First-principles data

CaMgSeS (space group No. 160) / r2SCAN+rVV10 / modulus of rigidity 42 GPa / Young's modulus 104 GPa